| Compound | Case | Theory | Remark | Result |
|---|---|---|---|---|
| clean Ru(0001) surface | reaction Ru(tmm)(CO)3 → C7H5O3Ru* + H* (by C-H scission; Ru(tmm)(CO)3 = tricarbonyl(trimethylenemethane)ruthenium) at a full inhibitor layer of (3-aminopropyl)triethoxysilane (bound by APTES → SiC9H22NO3* + ½ H2; 1.3 per nm²), 1.57 nm² cell | r2SCAN+rVV10 | - | reacting C···H separation at the transition state 1.51 angstrom; reacting H···Ru separation at the transition state 1.66 angstrom; reacting C···Ru separation at the transition state 2.05 angstrom |
| clean W(110) surface | reaction ZrCp(NMe2)3 → C11H22N3Zr* + H* (by C-H scission; ZrCp(NMe2)3 = (cyclopentadienyl)tris(dimethylamido)zirconium) at a full inhibitor layer of aniline (bound by aniline → C6H6N* + ½ H2; 2.7 per nm²), less one molecule per cell,, 1.48 nm² cell | r2SCAN+rVV10 | - | reacting C···H separation at the transition state 1.57 angstrom; reacting H···W separation at the transition state 2.22 angstrom; reacting C···W separation at the transition state 2.37 angstrom |
| amorphous HfO2 with 6.7 OH per 100 Å² of surface | reaction HfCl4 → HfCl3* + Cl* at a full inhibitor layer of isopropanol (bound by iPrOH + OH* → C3H7O* + H2O; 5.0 per nm²), 1.19 nm² cell, gas at 10 Pa | transition-state theory on ωB97M-V//r2SCAN+rVV10 | not checked against measurements; from a constrained structure, not a true saddle; includes a rearrangement of the surface; one patch of a glass that a learned potential made; other bonds change too; the product can fall back, so it assumes a further step that takes 1 s; with estimated vibrations | log10(r_net / s⁻¹) per site at 150 °C, competing reactions neglected -8.0; log10(r_net / s⁻¹) per site at 250 °C, competing reactions neglected -7.0; log10(r_net / s⁻¹) per site at 350 °C, competing reactions neglected -7.7 |
| bare TiN(100) | reaction MoCl5 → MoCl4* + Cl* at a full inhibitor layer of p-toluidine (bound by toluidine → C7H8N* + ½ H2; 5.6 per nm²), 1.78 nm² cell, gas at 10 Pa | transition-state theory on rev-vdW-DF2//r2SCAN+rVV10 | not checked against measurements; from a constrained structure, not a true saddle; the adsorbed precursor is ionized, so this holds only at about one per cell; the final products' energy is unknown; the top may be a constrained point on the way into the layer; with estimated vibrations | log10(r_net / s⁻¹) per site at 250 °C, competing reactions neglected -62.6; log10(r_net / s⁻¹) per site at 400 °C, competing reactions neglected -49.2; log10(r_net / s⁻¹) per site at 550 °C, competing reactions neglected -40.6 |
| clean Co(0001) surface | full inhibitor layer of trimethoxy(propyl)silane (bound by Si(nPr)(OMe)3 → SiC6H15O3* + ½ H2), 1.47 nm² cell, 1.4 molecules per nm² | r2SCAN+rVV10 | a molecule has in effect broken | maximum pinhole diameter after loss of the most weakly bound molecule 6.9 angstrom; fractional surface coverage by the molecules' van der Waals spheres 0.70; maximum pinhole diameter 3.4 angstrom; mean vertical distance from the surface to the molecules' topmost atoms 5.5 angstrom |
| θ-TaN(0001), with a full layer of NH in the places of the next N | MoO2Cl2 adsorbed, 0.89 nm² cell | r2SCAN+rVV10 | crowded by its periodic images; the adsorbed molecule is an ion | nearest-neighbour distance from the molecule's O to surface H 2.19 angstrom; net QTAIM (Bader) charge of the adsorbed species -0.51 e |
| clean Cu(111) surface | reaction [C6H5S]* + Ru(tmm)(CO)3 → [C6H5S]Ru(tmm)(CO)2* + CO (Ru(tmm)(CO)3 = tricarbonyl(trimethylenemethane)ruthenium) at a full inhibitor layer of benzenethiol (bound by PhSH → C6H5S* + ½ H2; 5.4 per nm²), 1.48 nm² cell, gas at 10 Pa | transition-state theory on r2SCAN+rVV10 | not checked against measurements; from a constrained structure, not a true saddle; the final products' energy is unknown; with estimated vibrations | log10(r_net / s⁻¹) per site at 150 °C, competing reactions neglected -110.9; log10(r_net / s⁻¹) per site at 250 °C, competing reactions neglected -89.9; log10(r_net / s⁻¹) per site at 350 °C, competing reactions neglected -75.6 |
| clean tungsten-terminated WC(0001) | reaction MoO2Cl2 → MoO2Cl* + Cl*, 0.88 nm² cell, gas at 10 Pa | transition-state theory on r2SCAN+rVV10 | this method missed its lab check on sticking probabilities; a lower, reacted state exists; an upper limit; no saddle was found | log10 of the probability of reaction per gas-surface collision at 250 °C 0.0 |
| amorphous SiO2 with 4.1 OH per 100 Å² of surface | TiI4 adsorbed on a full inhibitor layer of (dimethylamino)trimethylsilane (bound by SiMe3(NMe2) + H* → SiC3H9* + C2H7N; 2.8 per nm²), 1.45 nm² cell | HSE06-D3(BJ)//r2SCAN+rVV10 | not checked against measurements; one patch of a glass that a learned potential made; the slab has a lower form | non-dissociative adsorption energy (negative if bound) -0.70 eV |
| amorphous WO3 with 4.1 OH per nm² (a model of tungsten's native oxide) | (2,4-dimethylpentadienyl)(ethylcyclopentadienyl)ruthenium adsorbed, 1.46 nm² cell | r2SCAN+rVV10 | one patch of a glass that a learned potential made | shift in the slab cell's dipole moment caused by adsorption (positive end towards vacuum counted as positive) 0.65 e Å; zero-point energy correction to the adsorption energy 0.06 eV; harmonic adsorption entropy at 250 °C and 1 bar -201 J/(mol K) |
| clean Mo(110) surface | Si(NCO)4 adsorbed on a full inhibitor layer of butanethiol (bound by BuSH → C4H9S* + ½ H2; 5.9 per nm²), less one molecule per cell,, 1.54 nm² cell | optB88-vdW//r2SCAN+rVV10 | not checked against measurements | non-dissociative adsorption energy (negative if bound) -0.72 eV |
| Si0.5Ge0.5(100), with OH on each dimer's Si and H on its Ge, on alternate sides of the row | RuO4 adsorbed, 1.22 nm² cell, gas at 10 Pa | transition-state theory on optB88-vdW//r2SCAN+rVV10 | not checked against measurements; a lower, reacted state exists; an electron probably moves on adsorption; one random arrangement of the alloy | log10 of the fractional coverage of physisorbed or chemisorbed intact molecules in equilibrium with the gas at 250 °C, not counting reactions -3.8 |
| unpassivated (111)-oriented CoSi2 with a terminal Si-Co-Si trilayer | reaction Hf(NMe2)4 → Hf(NMe2)3* + NMe2* (Hf(NMe2)4 = tetrakis(dimethylamido)hafnium) at a full inhibitor layer of butanethiol (bound by BuSH → C4H9S* + H*; 3.6 per nm²), less one molecule per cell,, 1.10 nm² cell, gas at 10 Pa | transition-state theory on optB88-vdW//r2SCAN+rVV10 | not checked against measurements; an unconfirmed saddle; with estimated vibrations | lg(k/s⁻¹) for the reaction starting from the adsorbed state, 250 °C -9.9 |
| amorphous Al2O3 with 7.2 OH per nm² | reaction O-H* + MoCl5 → O-MoCl4* + HCl at a full inhibitor layer of benzoic acid (bound by PhCOOH + OH* → C7H5O2* + H2O; 4.5 per nm²), 1.11 nm² cell, gas at 10 Pa | transition-state theory on optB88-vdW//r2SCAN+rVV10 | not checked against measurements; from a constrained structure, not a true saddle; one patch of a glass that a learned potential made; the final products' energy is unknown; the slab has a lower form; with estimated vibrations | log10(r_net / s⁻¹) per site at 250 °C, competing reactions neglected -42.9; log10(r_net / s⁻¹) per site at 400 °C, competing reactions neglected -33.9; log10(r_net / s⁻¹) per site at 550 °C, competing reactions neglected -28.1 |
| Si(100)-2×1 fully covered by H–Si–Si–OH dimers with the same orientation along the row | tetrakis(dimethylamido)hafnium adsorbed on a full inhibitor layer of (dimethylamino)trimethylsilane (bound by SiMe3(NMe2) + H* → SiC3H9* + C2H7N; 3.4 per nm²), 1.18 nm² cell | r2SCAN+rVV10 | not checked against measurements | non-dissociative adsorption energy (negative if bound) -0.58 eV |
| amorphous Si3N4 with 4.3 NH2 and 4.3 NH per nm² | reaction N-H* + Ru(tmm)(CO)3 → N-Ru(CO)3(tmm·H)* (Ru(tmm)(CO)3 = tricarbonyl(trimethylenemethane)ruthenium) at a full inhibitor layer of octylphosphonic acid (bound by OctPO3H2 + NH2* → PC8H18O3* + NH3; 4.3 per nm²), less one molecule per cell,, 1.16 nm² cell, gas at 10 Pa | transition-state theory on optB88-vdW//r2SCAN+rVV10 | not checked against measurements; a lower path may exist; energies may be too low, as the slab itself rearranged; from a constrained structure, not a true saddle; its edge-sharing tetrahedra may be unusually reactive; one patch of a glass that a learned potential made; the reference layer relaxed to a lower form; the slab has a lower form; with estimated vibrations | lg(k/s⁻¹) for the reaction starting from the adsorbed state, 250 °C -44.5 |
| amorphous InGaZnO4 with 6.9 OH per 100 Å² of surface | reaction O-H* + RuO4 → O-RuO3(OH)*, 1.16 nm² cell | HSE06-D3(BJ)//r2SCAN+rVV10 | r2SCAN+rVV10 missed its lab check on barriers; its electronic state is in doubt; one patch of a glass that a learned potential made; the slab has a lower form | energy barrier with respect to the adsorbed state 1.63 eV; transition-state energy relative to the separated reactants 0.80 eV |
| bare C54-TiSi2(001) | H2 adsorbed on a full inhibitor layer of acetylacetone (enol) (bound by Hacac → C5H7O2* + H*; 2.6 per nm²), 1.57 nm² cell | transition-state theory on optB88-vdW//r2SCAN+rVV10 | r2SCAN+rVV10 missed its lab check on layers' densities and losses; the slab has a lower form | Arrhenius desorption activation energy of the intact molecule at 250 °C 0.00 eV; log10 of the rate constant for non-dissociative desorption in s⁻¹ at 150 °C 11.8; log10 of the rate constant for non-dissociative desorption in s⁻¹ at 250 °C 11.9; log10 of the rate constant for non-dissociative desorption in s⁻¹ at 350 °C 11.9; log10 of the rate constant for non-dissociative desorption in s⁻¹ at 450 °C 11.8 |
| Cu2O(100) with 5.6 bridging OH per nm² (a model of copper's native oxide) | HfCl4 adsorbed on a full inhibitor layer of 3-hexyne (bound by hexyne + H* → C6H11*; 2.8 per nm²), 1.43 nm² cell | rev-vdW-DF2//r2SCAN+rVV10 | not checked against measurements; includes a rearrangement of the surface; it binds more strongly between the inhibitors | non-dissociative adsorption energy (negative if bound) -0.83 eV |
| wurtzite-structure (B4) CoO(0001) with 5.7 bridging OH per nm², standing in for the native oxide of cobalt | H2O adsorbed on a full inhibitor layer of 3-hexyne (bound by hexyne + H* → C6H11*; 2.8 per nm²), 1.40 nm² cell | transition-state theory on rev-vdW-DF2//r2SCAN+rVV10 | r2SCAN+rVV10 missed its lab check on layers' densities and losses; includes a rearrangement of the surface; this method nearly closes the oxide's gap | Arrhenius desorption activation energy of the intact molecule at 250 °C 0.63 eV; log10 of the rate constant for non-dissociative desorption in s⁻¹ at 150 °C 9.6; log10 of the rate constant for non-dissociative desorption in s⁻¹ at 250 °C 11.1; log10 of the rate constant for non-dissociative desorption in s⁻¹ at 350 °C 12.1; log10 of the rate constant for non-dissociative desorption in s⁻¹ at 450 °C 12.7 |
| amorphous MoO3 with 4.1 OH per nm² (a model of molybdenum's native oxide), carrying the product of O-H* + Ru(EtCp)(NC4H4) → O-Ru(EtCp)* + pyrrole | reaction Ru(EtCp)* + H2 → RuH(EtCp)* + H* (with that H on an atom that held the fragment), 1.46 nm² cell, gas at 10 Pa | transition-state theory on HSE06-D3(BJ)//r2SCAN+rVV10 | not checked against measurements; from a constrained structure, not a true saddle; one patch of a glass that a learned potential made; the precursor's own reaction is doubtful; with estimated vibrations | Arrhenius E_a of the reaction from the adsorbed state at 250 °C 0.75 eV; lg(k/s⁻¹) for the reaction starting from the adsorbed state, 250 °C 3.7; log10 of the reverse rate constant in s⁻¹ at 250 °C 1.8; log10 of the forward rate per site in s⁻¹ at 250 °C, ignoring the reverse reaction -3.3 |
| amorphous-like RuO2 layer on Ru(0001) with 3.8 surface OH per nm² (modelling Ru's native oxide) | reaction Ru(EtCp)2 → C14H17Ru* + H* (by C-H scission, on the surface's metal atoms; Ru(EtCp)2 = bis(ethylcyclopentadienyl)ruthenium) at a full inhibitor layer of aniline (bound by aniline + OH* → C6H6N* + H2O; 3.8 per nm²), less one molecule per cell,, 1.57 nm² cell, gas at 10 Pa | transition-state theory on optB88-vdW//r2SCAN+rVV10 | not checked against measurements; its electronic state is in doubt; one patch of a glass that a learned potential made; other bonds change too; the inhibitors move aside, over an unknown barrier; with estimated vibrations | Arrhenius E_a of the reaction from the adsorbed state at 250 °C 1.07 eV; lg(k/s⁻¹) for the reaction starting from the adsorbed state, 250 °C 3.2; log10 of the reverse rate constant in s⁻¹ at 250 °C 9.7; log10 of the forward rate per site in s⁻¹ at 250 °C, ignoring the reverse reaction 2.8 |